Relaxed structures from a DFT study of atomic H adsorbed on Ru(10-15) precovered with 8.9 H per nm²

They can include metastable forms and reference structures, such as a clean host or a free molecule. Learned potentials proposed many of the starting structures, and made any amorphous part.

A slab (H15Ru100), relaxed in rev-vdW-DF2 with the first 50 atoms held:
115
Lattice="14.2115 0 0 -6.4626 11.9131 0 0 0 22.5" pbc="T T F"
Ru 7.378 0.919 6
Ru 6.086 3.301 6
Ru 4.793 5.684 6
Ru 3.501 8.067 6
Ru 2.208 10.449 6
Ru 0.273 0.148 6.134
Ru -1.02 2.53 6.134
Ru -2.312 4.913 6.134
Ru -3.605 7.296 6.134
Ru -4.897 9.678 6.134
Ru 4.793 1.058 6.804
Ru 3.501 3.441 6.804
Ru 2.208 5.824 6.804
Ru 0.916 8.206 6.804
Ru -0.377 10.589 6.804
Ru 11.899 0.287 6.937
Ru 10.607 2.67 6.937
Ru 9.314 5.053 6.937
Ru 8.022 7.435 6.937
Ru 6.729 9.818 6.937
Ru 2.208 1.198 7.607
Ru 0.916 3.581 7.607
Ru -0.377 5.963 7.607
Ru -1.669 8.346 7.607
Ru -2.962 10.729 7.607
Ru 9.314 0.427 7.741
Ru 8.022 2.81 7.741
Ru 6.729 5.192 7.741
Ru 5.437 7.575 7.741
Ru 4.144 9.957 7.741
Ru -0.377 1.338 8.411
Ru -1.669 3.72 8.411
Ru -2.962 6.103 8.411
Ru -4.254 8.485 8.411
Ru -5.547 10.868 8.411
Ru 6.729 0.567 8.544
Ru 5.437 2.949 8.544
Ru 4.144 5.332 8.544
Ru 2.852 7.714 8.544
Ru 1.559 10.097 8.544
Ru 11.25 1.477 9.214
Ru 9.957 3.86 9.214
Ru 8.665 6.242 9.214
Ru 7.372 8.625 9.214
Ru 6.08 11.008 9.214
Ru 4.144 0.706 9.348
Ru 2.852 3.089 9.348
Ru 1.559 5.471 9.348
Ru 0.267 7.854 9.348
Ru -1.026 10.237 9.348
Ru 8.673 1.622 10.007
Ru 7.38 4.007 10.005
Ru 6.088 6.384 10.014
Ru 4.794 8.77 10.011
Ru 3.499 11.152 10.012
Ru 1.56 0.844 10.117
Ru 0.264 3.225 10.114
Ru -1.03 5.61 10.11
Ru -2.324 7.991 10.116
Ru -3.61 10.373 10.117
Ru 6.085 1.761 10.802
Ru 4.783 4.132 10.806
Ru 3.487 6.519 10.823
Ru 2.188 8.898 10.81
Ru 0.904 11.287 10.803
Ru 13.174 0.977 10.938
Ru 11.878 3.353 10.939
Ru 10.583 5.743 10.933
Ru 9.288 8.127 10.939
Ru 7.995 10.507 10.944
Ru 3.471 1.881 11.628
Ru 2.158 4.253 11.62
Ru 0.859 6.637 11.621
Ru -0.435 9.023 11.624
Ru -1.704 11.418 11.634
Ru 10.585 1.14 11.724
Ru 9.285 3.497 11.707
Ru 8.003 5.872 11.709
Ru 6.712 8.265 11.718
Ru 5.431 10.644 11.724
Ru 0.877 2.007 12.332
Ru -0.451 4.383 12.332
Ru -1.746 6.763 12.333
Ru -3.023 9.166 12.336
Ru -4.292 11.551 12.334
Ru 7.994 1.266 12.473
Ru 6.721 3.643 12.472
Ru 5.43 6.012 12.506
Ru 4.138 8.411 12.496
Ru 2.819 10.788 12.51
H 4.411 11.651 12.97
Ru 11.291 4.584 13.142
Ru 10.007 6.974 13.143
Ru 5.468 1.426 13.232
Ru 12.615 2.227 13.151
H 5.796 7.755 13.236
Ru 8.74 9.372 13.15
Ru 7.465 11.751 13.152
Ru 4.2 3.793 13.271
Ru 2.89 6.191 13.312
Ru 1.613 8.58 13.302
Ru 0.298 10.985 13.266
H 2.397 4.375 13.449
H -0.181 9.143 13.449
H 1.1 6.757 13.462
H 6.954 0.685 14.101
H 5.669 3.093 14.088
H 4.414 5.484 14.083
H 3.136 7.879 14.081
H 1.86 10.231 14.088
H 12.967 0.861 14.296
H 11.59 3.199 14.28
H 10.259 5.569 14.26
H 9.001 7.97 14.272
H 7.751 10.378 14.294

A slab (H15Ru100), relaxed in rev-vdW-DF2 with the first 50 atoms held:
115
Lattice="14.2115 0 0 -6.4626 11.9131 0 0 0 22.5" pbc="T T F"
Ru 7.378 0.919 6
Ru 6.086 3.301 6
Ru 4.793 5.684 6
Ru 3.501 8.067 6
Ru 2.208 10.449 6
Ru 0.273 0.148 6.134
Ru -1.02 2.53 6.134
Ru -2.312 4.913 6.134
Ru -3.605 7.296 6.134
Ru -4.897 9.678 6.134
Ru 4.793 1.058 6.804
Ru 3.501 3.441 6.804
Ru 2.208 5.824 6.804
Ru 0.916 8.206 6.804
Ru -0.377 10.589 6.804
Ru 11.899 0.287 6.937
Ru 10.607 2.67 6.937
Ru 9.314 5.053 6.937
Ru 8.022 7.435 6.937
Ru 6.729 9.818 6.937
Ru 2.208 1.198 7.607
Ru 0.916 3.581 7.607
Ru -0.377 5.963 7.607
Ru -1.669 8.346 7.607
Ru -2.962 10.729 7.607
Ru 9.314 0.427 7.741
Ru 8.022 2.81 7.741
Ru 6.729 5.192 7.741
Ru 5.437 7.575 7.741
Ru 4.144 9.957 7.741
Ru -0.377 1.338 8.411
Ru -1.669 3.72 8.411
Ru -2.962 6.103 8.411
Ru -4.254 8.485 8.411
Ru -5.547 10.868 8.411
Ru 6.729 0.567 8.544
Ru 5.437 2.949 8.544
Ru 4.144 5.332 8.544
Ru 2.852 7.714 8.544
Ru 1.559 10.097 8.544
Ru 11.25 1.477 9.214
Ru 9.957 3.86 9.214
Ru 8.665 6.242 9.214
Ru 7.372 8.625 9.214
Ru 6.08 11.008 9.214
Ru 4.144 0.706 9.348
Ru 2.852 3.089 9.348
Ru 1.559 5.471 9.348
Ru 0.267 7.854 9.348
Ru -1.026 10.237 9.348
Ru 8.665 1.618 10.025
Ru 7.372 4 10.025
Ru 6.083 6.382 10.029
Ru 4.786 8.764 10.026
Ru 3.496 11.15 10.03
Ru 1.565 0.848 10.117
Ru 0.268 3.227 10.115
Ru -1.023 5.611 10.121
Ru -2.317 7.993 10.115
Ru -3.605 10.377 10.117
Ru 6.066 1.749 10.765
Ru 4.782 4.129 10.776
Ru 3.483 6.516 10.767
Ru 2.19 8.898 10.767
Ru 0.898 11.289 10.775
Ru 13.159 0.964 10.944
Ru 11.873 3.355 10.949
Ru 10.578 5.742 10.949
Ru 9.275 8.124 10.944
Ru 7.989 10.503 10.953
Ru 3.482 1.89 11.631
Ru 2.184 4.271 11.628
Ru 0.896 6.656 11.626
Ru -0.4 9.036 11.628
Ru -1.689 11.422 11.632
Ru 10.589 1.119 11.728
Ru 9.282 3.494 11.734
Ru 8.005 5.882 11.729
Ru 6.715 8.268 11.725
Ru 5.423 10.65 11.725
Ru 0.869 2.025 12.332
Ru -0.404 4.409 12.336
Ru -1.697 6.791 12.337
Ru -3.001 9.158 12.332
Ru -4.288 11.553 12.33
Ru 7.951 1.227 12.496
Ru 6.657 3.615 12.495
Ru 5.366 5.997 12.522
Ru 4.076 8.379 12.518
Ru 2.782 10.76 12.522
H 9.589 0.593 13.236
Ru 12.655 2.229 13.155
Ru 11.328 4.605 13.161
H 7.017 5.335 13.236
Ru 10.06 7.015 13.155
H 5.711 7.723 13.236
Ru 8.761 9.379 13.153
H 4.417 10.108 13.235
Ru 7.467 11.765 13.153
Ru 5.454 1.415 13.283
Ru 4.145 3.795 13.286
Ru 2.853 6.171 13.285
Ru 1.561 8.555 13.285
Ru 0.273 10.933 13.286
H 9.74 3.743 13.428
H 12.915 0.836 14.287
H 11.877 3.356 14.344
H 10.579 5.743 14.342
H 9.033 7.989 14.286
H 7.742 10.368 14.277
H 6.078 0.215 14.466
H 4.792 2.597 14.467
H 3.424 4.944 14.471
H 2.129 7.322 14.466
H 0.838 9.701 14.471

A slab (H15Ru100), relaxed in rev-vdW-DF2 with the first 50 atoms held:
115
Lattice="14.2115 0 0 -6.4626 11.9131 0 0 0 22.5" pbc="T T F"
Ru 7.378 0.919 6
Ru 6.086 3.301 6
Ru 4.793 5.684 6
Ru 3.501 8.067 6
Ru 2.208 10.449 6
Ru 0.273 0.148 6.134
Ru -1.02 2.53 6.134
Ru -2.312 4.913 6.134
Ru -3.605 7.296 6.134
Ru -4.897 9.678 6.134
Ru 4.793 1.058 6.804
Ru 3.501 3.441 6.804
Ru 2.208 5.824 6.804
Ru 0.916 8.206 6.804
Ru -0.377 10.589 6.804
Ru 11.899 0.287 6.937
Ru 10.607 2.67 6.937
Ru 9.314 5.053 6.937
Ru 8.022 7.435 6.937
Ru 6.729 9.818 6.937
Ru 2.208 1.198 7.607
Ru 0.916 3.581 7.607
Ru -0.377 5.963 7.607
Ru -1.669 8.346 7.607
Ru -2.962 10.729 7.607
Ru 9.314 0.427 7.741
Ru 8.022 2.81 7.741
Ru 6.729 5.192 7.741
Ru 5.437 7.575 7.741
Ru 4.144 9.957 7.741
Ru -0.377 1.338 8.411
Ru -1.669 3.72 8.411
Ru -2.962 6.103 8.411
Ru -4.254 8.485 8.411
Ru -5.547 10.868 8.411
Ru 6.729 0.567 8.544
Ru 5.437 2.949 8.544
Ru 4.144 5.332 8.544
Ru 2.852 7.714 8.544
Ru 1.559 10.097 8.544
Ru 11.25 1.477 9.214
Ru 9.957 3.86 9.214
Ru 8.665 6.242 9.214
Ru 7.372 8.625 9.214
Ru 6.08 11.008 9.214
Ru 4.144 0.706 9.348
Ru 2.852 3.089 9.348
Ru 1.559 5.471 9.348
Ru 0.267 7.854 9.348
Ru -1.026 10.237 9.348
Ru 8.665 1.618 10.027
Ru 7.373 4 10.027
Ru 6.08 6.383 10.027
Ru 4.788 8.765 10.027
Ru 3.495 11.148 10.027
Ru 1.565 0.847 10.115
Ru 0.272 3.23 10.115
Ru -1.02 5.613 10.115
Ru -2.313 7.995 10.115
Ru -3.605 10.378 10.115
Ru 6.069 1.751 10.767
Ru 4.776 4.133 10.767
Ru 3.484 6.516 10.767
Ru 2.191 8.898 10.767
Ru 0.899 11.281 10.767
Ru 13.161 0.973 10.952
Ru 11.869 3.356 10.952
Ru 10.576 5.739 10.952
Ru 9.284 8.121 10.952
Ru 7.991 10.504 10.952
Ru 3.482 1.892 11.63
Ru 2.19 4.274 11.63
Ru 0.898 6.657 11.63
Ru -0.395 9.04 11.63
Ru -1.687 11.422 11.63
Ru 10.597 1.122 11.725
Ru 9.304 3.505 11.724
Ru 8.012 5.887 11.725
Ru 6.719 8.27 11.725
Ru 5.427 10.652 11.724
Ru 0.883 2.023 12.33
Ru -0.409 4.406 12.33
Ru -1.702 6.789 12.33
Ru -2.994 9.171 12.33
Ru -4.287 11.554 12.33
Ru 7.957 1.234 12.519
Ru 6.665 3.616 12.519
Ru 5.372 5.999 12.519
Ru 4.079 8.382 12.519
Ru 2.787 10.764 12.519
H 9.588 0.577 13.235
Ru 12.642 2.236 13.155
H 8.296 2.96 13.236
Ru 11.349 4.618 13.155
H 7.003 5.341 13.235
Ru 10.056 7.001 13.155
H 5.71 7.725 13.235
Ru 8.765 9.383 13.155
H 4.418 10.107 13.236
Ru 7.471 11.766 13.155
Ru 5.443 1.409 13.285
Ru 4.151 3.792 13.285
Ru 2.858 6.175 13.285
Ru 1.565 8.557 13.285
Ru 0.273 10.94 13.285
H 12.908 0.836 14.277
H 11.62 3.221 14.28
H 10.323 5.601 14.277
H 9.034 7.986 14.28
H 7.742 10.368 14.279
H 6.036 0.19 14.47
H 4.739 2.571 14.47
H 3.447 4.954 14.47
H 2.155 7.336 14.47
H 0.862 9.719 14.47

A slab (H16Ru100), relaxed in rev-vdW-DF2 with the first 50 atoms held:
116
Lattice="14.2115 0 0 -6.4626 11.9131 0 0 0 22.5" pbc="T T F"
Ru 7.378 0.919 6
Ru 6.086 3.301 6
Ru 4.793 5.684 6
Ru 3.501 8.067 6
Ru 2.208 10.449 6
Ru 0.273 0.148 6.134
Ru -1.02 2.53 6.134
Ru -2.312 4.913 6.134
Ru -3.605 7.296 6.134
Ru -4.897 9.678 6.134
Ru 4.793 1.058 6.804
Ru 3.501 3.441 6.804
Ru 2.208 5.824 6.804
Ru 0.916 8.206 6.804
Ru -0.377 10.589 6.804
Ru 11.899 0.287 6.937
Ru 10.607 2.67 6.937
Ru 9.314 5.053 6.937
Ru 8.022 7.435 6.937
Ru 6.729 9.818 6.937
Ru 2.208 1.198 7.607
Ru 0.916 3.581 7.607
Ru -0.377 5.963 7.607
Ru -1.669 8.346 7.607
Ru -2.962 10.729 7.607
Ru 9.314 0.427 7.741
Ru 8.022 2.81 7.741
Ru 6.729 5.192 7.741
Ru 5.437 7.575 7.741
Ru 4.144 9.957 7.741
Ru -0.377 1.338 8.411
Ru -1.669 3.72 8.411
Ru -2.962 6.103 8.411
Ru -4.254 8.485 8.411
Ru -5.547 10.868 8.411
Ru 6.729 0.567 8.544
Ru 5.437 2.949 8.544
Ru 4.144 5.332 8.544
Ru 2.852 7.714 8.544
Ru 1.559 10.097 8.544
Ru 11.25 1.477 9.214
Ru 9.957 3.86 9.214
Ru 8.665 6.242 9.214
Ru 7.372 8.625 9.214
Ru 6.08 11.008 9.214
Ru 4.144 0.706 9.348
Ru 2.852 3.089 9.348
Ru 1.559 5.471 9.348
Ru 0.267 7.854 9.348
Ru -1.026 10.237 9.348
Ru 8.665 1.618 10.026
Ru 7.373 3.998 10.024
Ru 6.079 6.384 10.024
Ru 4.788 8.765 10.026
Ru 3.495 11.148 10.026
Ru 1.565 0.846 10.116
Ru 0.272 3.231 10.116
Ru -1.02 5.608 10.111
Ru -2.311 7.996 10.121
Ru -3.609 10.38 10.111
Ru 6.069 1.751 10.767
Ru 4.776 4.133 10.767
Ru 3.484 6.516 10.767
Ru 2.19 8.897 10.766
Ru 0.897 11.282 10.766
Ru 13.16 0.973 10.951
Ru 11.867 3.356 10.951
Ru 10.581 5.742 10.952
Ru 9.289 8.123 10.952
Ru 7.99 10.503 10.951
Ru 3.483 1.891 11.629
Ru 2.19 4.275 11.629
Ru 0.894 6.657 11.627
Ru -0.389 9.043 11.623
Ru -1.689 11.419 11.627
Ru 10.595 1.12 11.724
Ru 9.303 3.501 11.724
Ru 7.997 5.88 11.732
Ru 6.715 8.271 11.724
Ru 5.424 10.653 11.725
Ru 0.884 2.024 12.329
Ru -0.417 4.401 12.332
Ru -1.681 6.779 12.349
Ru -2.993 9.193 12.349
Ru -4.295 11.549 12.333
Ru 7.957 1.234 12.517
Ru 6.665 3.615 12.517
Ru 5.372 5.999 12.517
Ru 4.079 8.382 12.518
Ru 2.787 10.764 12.518
H 9.587 0.576 13.236
Ru 12.641 2.235 13.154
H 8.295 2.957 13.235
Ru 11.339 4.599 13.152
H 7.006 5.344 13.243
Ru 10.017 6.979 13.151
H 5.708 7.726 13.235
Ru 8.743 9.384 13.152
H 4.417 10.107 13.237
Ru 7.471 11.765 13.153
Ru 5.441 1.406 13.284
Ru 4.148 3.792 13.284
Ru 2.854 6.175 13.284
Ru 1.565 8.556 13.284
Ru 0.271 10.94 13.285
H -2.626 7.824 13.664
H 10.183 5.519 14.208
H 8.886 7.91 14.208
H 12.941 0.853 14.29
H 11.604 3.202 14.278
H 7.719 10.366 14.278
H 6.026 0.182 14.47
H 4.743 2.573 14.467
H 3.451 4.957 14.468
H 2.147 7.334 14.47
H 0.844 9.708 14.468

A slab (H16Ru100), relaxed in rev-vdW-DF2 with the first 50 atoms held:
116
Lattice="14.2115 0 0 -6.4626 11.9131 0 0 0 22.5" pbc="T T F"
Ru 7.378 0.919 6
Ru 6.086 3.301 6
Ru 4.793 5.684 6
Ru 3.501 8.067 6
Ru 2.208 10.449 6
Ru 0.273 0.148 6.134
Ru -1.02 2.53 6.134
Ru -2.312 4.913 6.134
Ru -3.605 7.296 6.134
Ru -4.897 9.678 6.134
Ru 4.793 1.058 6.804
Ru 3.501 3.441 6.804
Ru 2.208 5.824 6.804
Ru 0.916 8.206 6.804
Ru -0.377 10.589 6.804
Ru 11.899 0.287 6.937
Ru 10.607 2.67 6.937
Ru 9.314 5.053 6.937
Ru 8.022 7.435 6.937
Ru 6.729 9.818 6.937
Ru 2.208 1.198 7.607
Ru 0.916 3.581 7.607
Ru -0.377 5.963 7.607
Ru -1.669 8.346 7.607
Ru -2.962 10.729 7.607
Ru 9.314 0.427 7.741
Ru 8.022 2.81 7.741
Ru 6.729 5.192 7.741
Ru 5.437 7.575 7.741
Ru 4.144 9.957 7.741
Ru -0.377 1.338 8.411
Ru -1.669 3.72 8.411
Ru -2.962 6.103 8.411
Ru -4.254 8.485 8.411
Ru -5.547 10.868 8.411
Ru 6.729 0.567 8.544
Ru 5.437 2.949 8.544
Ru 4.144 5.332 8.544
Ru 2.852 7.714 8.544
Ru 1.559 10.097 8.544
Ru 11.25 1.477 9.214
Ru 9.957 3.86 9.214
Ru 8.665 6.242 9.214
Ru 7.372 8.625 9.214
Ru 6.08 11.008 9.214
Ru 4.144 0.706 9.348
Ru 2.852 3.089 9.348
Ru 1.559 5.471 9.348
Ru 0.267 7.854 9.348
Ru -1.026 10.237 9.348
Ru 8.667 1.617 10.024
Ru 7.375 4.003 10.022
Ru 6.082 6.384 10.022
Ru 4.792 8.766 10.022
Ru 3.496 11.15 10.024
Ru 1.562 0.843 10.113
Ru 0.264 3.225 10.113
Ru -1.025 5.611 10.113
Ru -2.318 7.992 10.115
Ru -3.61 10.374 10.115
Ru 6.079 1.758 10.8
Ru 4.781 4.134 10.81
Ru 3.488 6.519 10.81
Ru 2.204 8.903 10.8
Ru 0.908 11.286 10.803
Ru 13.164 0.975 10.95
Ru 11.872 3.356 10.949
Ru 10.579 5.74 10.948
Ru 9.287 8.122 10.949
Ru 7.995 10.504 10.948
Ru 3.462 1.879 11.621
Ru 2.151 4.255 11.617
Ru 0.875 6.647 11.622
Ru -0.415 9.028 11.626
Ru -1.709 11.412 11.626
Ru 10.604 1.125 11.716
Ru 9.308 3.508 11.718
Ru 8.017 5.891 11.717
Ru 6.725 8.272 11.718
Ru 5.431 10.653 11.718
Ru 0.873 2.003 12.328
Ru -0.431 4.406 12.328
Ru -1.701 6.788 12.329
Ru -2.991 9.171 12.329
Ru -4.286 11.553 12.329
Ru 7.988 1.248 12.543
Ru 6.715 3.638 12.536
Ru 5.408 6.017 12.548
Ru 4.126 8.41 12.536
Ru 2.816 10.781 12.543
H 9.638 0.603 13.232
Ru 5.434 1.409 13.236
Ru 12.628 2.228 13.157
H 8.351 2.978 13.241
Ru 11.334 4.613 13.156
H 7.06 5.37 13.237
Ru 10.052 6.999 13.156
H 5.766 7.755 13.237
Ru 1.56 8.549 13.236
Ru 8.761 9.38 13.156
H 4.466 10.142 13.241
Ru 0.265 10.935 13.243
Ru 7.46 11.756 13.156
Ru 4.168 3.769 13.277
Ru 2.849 6.203 13.277
H 2.369 4.364 13.436
H 6.881 0.649 14.116
H 5.633 3.068 14.106
H 4.377 5.457 14.085
H 3.058 7.814 14.107
H 1.71 10.179 14.116
H 12.894 0.826 14.278
H 11.601 3.213 14.278
H 10.324 5.606 14.284
H 9.035 7.986 14.282
H 7.745 10.366 14.285

A slab (H16Ru100), relaxed in rev-vdW-DF2 with the first 50 atoms held:
116
Lattice="14.2115 0 0 -6.4626 11.9131 0 0 0 22.5" pbc="T T F"
Ru 7.378 0.919 6
Ru 6.086 3.301 6
Ru 4.793 5.684 6
Ru 3.501 8.067 6
Ru 2.208 10.449 6
Ru 0.273 0.148 6.134
Ru -1.02 2.53 6.134
Ru -2.312 4.913 6.134
Ru -3.605 7.296 6.134
Ru -4.897 9.678 6.134
Ru 4.793 1.058 6.804
Ru 3.501 3.441 6.804
Ru 2.208 5.824 6.804
Ru 0.916 8.206 6.804
Ru -0.377 10.589 6.804
Ru 11.899 0.287 6.937
Ru 10.607 2.67 6.937
Ru 9.314 5.053 6.937
Ru 8.022 7.435 6.937
Ru 6.729 9.818 6.937
Ru 2.208 1.198 7.607
Ru 0.916 3.581 7.607
Ru -0.377 5.963 7.607
Ru -1.669 8.346 7.607
Ru -2.962 10.729 7.607
Ru 9.314 0.427 7.741
Ru 8.022 2.81 7.741
Ru 6.729 5.192 7.741
Ru 5.437 7.575 7.741
Ru 4.144 9.957 7.741
Ru -0.377 1.338 8.411
Ru -1.669 3.72 8.411
Ru -2.962 6.103 8.411
Ru -4.254 8.485 8.411
Ru -5.547 10.868 8.411
Ru 6.729 0.567 8.544
Ru 5.437 2.949 8.544
Ru 4.144 5.332 8.544
Ru 2.852 7.714 8.544
Ru 1.559 10.097 8.544
Ru 11.25 1.477 9.214
Ru 9.957 3.86 9.214
Ru 8.665 6.242 9.214
Ru 7.372 8.625 9.214
Ru 6.08 11.008 9.214
Ru 4.144 0.706 9.348
Ru 2.852 3.089 9.348
Ru 1.559 5.471 9.348
Ru 0.267 7.854 9.348
Ru -1.026 10.237 9.348
Ru 8.665 1.618 10.026
Ru 7.373 3.998 10.024
Ru 6.079 6.384 10.024
Ru 4.788 8.765 10.026
Ru 3.495 11.148 10.026
Ru 1.565 0.846 10.116
Ru 0.272 3.231 10.116
Ru -1.02 5.608 10.111
Ru -2.311 7.996 10.121
Ru -3.609 10.38 10.111
Ru 6.069 1.751 10.767
Ru 4.776 4.133 10.767
Ru 3.484 6.516 10.767
Ru 2.191 8.897 10.766
Ru 0.897 11.282 10.766
Ru 13.161 0.973 10.952
Ru 11.868 3.357 10.95
Ru 10.582 5.743 10.952
Ru 9.29 8.123 10.952
Ru 7.991 10.503 10.951
Ru 3.484 1.891 11.629
Ru 2.191 4.275 11.629
Ru 0.894 6.657 11.627
Ru -0.388 9.043 11.623
Ru -1.689 11.419 11.627
Ru 10.596 1.12 11.724
Ru 9.304 3.501 11.724
Ru 7.998 5.88 11.733
Ru 6.716 8.271 11.724
Ru 5.425 10.653 11.725
Ru 0.885 2.024 12.33
Ru -0.417 4.401 12.332
Ru -1.682 6.779 12.35
Ru -2.994 9.192 12.349
Ru -4.295 11.549 12.333
Ru 7.957 1.234 12.517
Ru 6.665 3.616 12.517
Ru 5.372 5.999 12.517
Ru 4.08 8.381 12.518
Ru 2.787 10.764 12.518
H 9.587 0.575 13.236
Ru 12.642 2.235 13.154
H 8.295 2.957 13.235
Ru 11.338 4.598 13.151
H 7.006 5.344 13.243
Ru 10.017 6.979 13.152
H 5.708 7.725 13.235
Ru 8.742 9.384 13.151
H 4.417 10.107 13.236
Ru 7.472 11.765 13.154
Ru 5.442 1.407 13.285
Ru 4.15 3.792 13.284
Ru 2.855 6.176 13.285
Ru 1.566 8.557 13.285
Ru 0.273 10.94 13.285
H -2.622 7.825 13.66
H 10.176 5.514 14.203
H 8.877 7.907 14.205
H 12.943 0.855 14.29
H 11.602 3.201 14.277
H 7.718 10.365 14.278
H 6.029 0.184 14.47
H 4.747 2.575 14.468
H 3.456 4.959 14.468
H 2.147 7.334 14.47
H 0.849 9.712 14.469
